Simulation summary

When an ordered monolayer of the thiol C4H10S (R-SH → RS* + ½ H2, R = butyl) on adsorbate-free Cu(111) surface (molecular coverage 3.64 nm⁻², 1 per periodic cell) is calculated with rev-vdW-DF2 (remark: not checked against measurements; without the metal adatoms that real thiolates bind), the ΔE_rxn per molecule (vs uncoated surface + gas, negative if favourable) is -1.39 eV and the reaction energy per unit area relative to the uncoated surface and gas-phase molecules (negative = favorable) is -5.1 eV/nm².

We ran r2SCAN+rVV10 on rev-vdW-DF2 geometries on an ordered monolayer of the carboxylic acid C11H5F17O2 (R-COOH → RCOO* + ½ H2, R = 1H,1H,2H,2H-perfluorodecyl) on adsorbate-free W(110) surface (molecular coverage 3.54 nm⁻², 1 per periodic cell) (remark: not checked against measurements; a carboxylate has bent over, and binds through its carbon too) and found that its ΔE_rxn per molecule (vs uncoated surface + gas, negative if favourable) is -3.05 eV.

We ran BEEF-vdW on rev-vdW-DF2 geometries on an ordered monolayer of the phosphonic acid C6H7O3P (R-PO(OH)2 → RPO3H* + H*, R = phenyl, H* on a surface anion) on pristine α-Al2O3(0001) (molecular coverage 5.11 nm⁻², 2 per periodic cell) (remark: not checked against measurements; protons moved, so the layer isn't quite the equation's product; includes a rearrangement of the surface) and found that its ΔE_rxn per molecule (vs uncoated surface + gas, negative if favourable) is -2.88 eV.

We ran optB88-vdW on rev-vdW-DF2 geometries on an ordered monolayer of the sulfonic acid C4H10O3S (R-SO3H → RSO3* + ½ H2, R = butyl) on adsorbate-free Co(0001) surface (molecular coverage 3.17 nm⁻², 1 per periodic cell) (remark: not checked against measurements) and found that its ΔE_rxn per molecule (vs uncoated surface + gas, negative if favourable) is -1.80 eV.

We ran optB88-vdW on rev-vdW-DF2 geometries on an ordered monolayer of the alcohol C8H18O (R-OH → RO* + H*, R = octyl, H* on a surface anion) on bare monoclinic HfO2(-111) (4.58 molecules per nm², 2 per cell) (remark: not checked against measurements; protons moved, so the layer isn't quite the equation's product) and found that its ΔE_rxn per molecule (vs uncoated surface + gas, negative if favourable) is -2.27 eV.

When an ordered monolayer of the thiol C8H18S (R-SH → RS* + ½ H2, R = octyl) on adsorbate-free Au(111) surface (molecular coverage 3.92 nm⁻², 2 per periodic cell) is calculated with rev-vdW-DF2 (remark: not checked against measurements; without the metal adatoms that real thiolates bind; without the herringbone reconstruction), the ΔE_rxn per molecule (vs uncoated surface + gas, negative if favourable) is -1.16 eV and the reaction energy per unit area relative to the uncoated surface and gas-phase molecules (negative = favorable) is -4.6 eV/nm².

When an ordered monolayer of the alcohol C12H26O (R-OH → RO* + ½ H2, R = dodecyl) on bare Mo(110) (4.09 molecules per nm², 2 per cell) is calculated with rev-vdW-DF2 (remark: not checked against measurements), the ΔE_rxn per molecule (vs uncoated surface + gas, negative if favourable) is -2.63 eV, the reaction energy per unit area relative to the uncoated surface and gas-phase molecules (negative = favorable) is -10.8 eV/nm² and the bare-substrate work function is 4.84 eV.

When an ordered monolayer of the thiol C2H6S (R-SH → RS* + ½ H2, R = ethyl) on adsorbate-free Ru(0001) surface (molecular coverage 3.97 nm⁻², 1 per periodic cell) is calculated with r2SCAN+rVV10 on rev-vdW-DF2 geometries (remark: not checked against measurements), the ΔE_rxn per molecule (vs uncoated surface + gas, negative if favourable) is -2.47 eV and the bare-substrate work function is 5.17 eV.

When an ordered monolayer of the carboxylic acid C5H10O2 (R-COOH → RCOO* + ½ H2, R = butyl) on bare Ag(111) (4.63 molecules per nm², 1 per cell) is calculated with optB88-vdW on rev-vdW-DF2 geometries (remark: not checked against measurements), the ΔE_rxn per molecule (vs uncoated surface + gas, negative if favourable) is -0.72 eV.

When an ordered monolayer of the aminosilane C10H17NSi (O-H* + R-SiMe2(NMe2) → O-SiMe2R* + HNMe2, R = phenyl) on (0001) plane of low quartz (α-SiO2) with a silanol number of 9.7 OH/nm² (all geminal) (molecular coverage 1.95 nm⁻², 2 per periodic cell) is calculated with rev-vdW-DF2 (remark: not checked against measurements), the ΔE_rxn per molecule (vs uncoated surface + gas, negative if favourable) is -0.83 eV and the reaction energy per unit area relative to the uncoated surface and gas-phase molecules (negative = favorable) is -1.6 eV/nm².

We ran optB88-vdW on rev-vdW-DF2 geometries on an ordered monolayer of the alkyne C14H26 (Si-H* + R-C≡CH → Si-CH=CHR*, R = dodecyl) on Si(111) with a full monolayer of atomic H in atop positions (molecular coverage 3.91 nm⁻², 2 per periodic cell) (remark: not checked against measurements) and found that its ΔE_rxn per molecule (vs uncoated surface + gas, negative if favourable) is -3.39 eV.

When an ordered monolayer of the phosphonic acid C4H11O3P (R-PO(OH)2 → RPO3H* + H*, R = butyl, H* on a surface anion) on bare (111) surface of Cu2O (molecular coverage 3.23 nm⁻², 1 per periodic cell) is calculated with r2SCAN+rVV10 on rev-vdW-DF2 geometries (remark: not checked against measurements; a non-stoichiometric surface may be more stable; includes a rearrangement of the surface), the ΔE_rxn per molecule (vs uncoated surface + gas, negative if favourable) is -2.62 eV.

When an ordered monolayer of the thiol C6H6S (R-SH → RS* + H*, R = phenyl, H* on a surface anion) on bare monoclinic WO3(001) (3.69 molecules per nm², 2 per cell) is calculated with rev-vdW-DF2 (remark: not checked against measurements; protons moved, so the layer isn't quite the equation's product), the ΔE_rxn per molecule (vs uncoated surface + gas, negative if favourable) is -1.11 eV and the reaction energy per unit area relative to the uncoated surface and gas-phase molecules (negative = favorable) is -4.1 eV/nm².

When an ordered monolayer of the phosphonic acid C8H19O3P (R-PO(OH)2 → RPO3* + H2, R = octyl) on bare (100) surface of TiN (molecular coverage 3.2 nm⁻², 2 per periodic cell) is calculated with BEEF-vdW on rev-vdW-DF2 geometries (remark: not checked against measurements), the ΔE_rxn per molecule (vs uncoated surface + gas, negative if favourable) is -3.27 eV and the bare-substrate work function is 3.15 eV.

We ran BEEF-vdW on rev-vdW-DF2 geometries on an ordered monolayer of the alcohol C18H38O (R-OH → RO* + H*, R = octadecyl, H* on a surface anion) on bare anatase TiO2(101) slab (molecular coverage 2.58 nm⁻², 1 per periodic cell) (remark: not checked against measurements; protons moved, so the layer isn't quite the equation's product) and found that its ΔE_rxn per molecule (vs uncoated surface + gas, negative if favourable) is -1.85 eV.

We ran BEEF-vdW on rev-vdW-DF2 geometries on an ordered monolayer of the carboxylic acid C19H38O2 (R-COOH → RCOO* + ½ H2, R = octadecyl) on adsorbate-free Ir(111) surface (molecular coverage 4.49 nm⁻², 2 per periodic cell) (remark: not checked against measurements; a thicker slab probably binds a little more strongly) and found that its ΔE_rxn per molecule (vs uncoated surface + gas, negative if favourable) is -1.64 eV.

When an ordered monolayer of the thiol C4H10S (R-SH → RS* + H*, R = butyl, H* on a surface anion) on bare (-111)-oriented monoclinic ZrO2 surface (molecular coverage 4.51 nm⁻², 2 per periodic cell) is calculated with r2SCAN+rVV10 on rev-vdW-DF2 geometries (remark: not checked against measurements; protons moved, so the layer isn't quite the equation's product), the ΔE_rxn per molecule (vs uncoated surface + gas, negative if favourable) is -1.46 eV.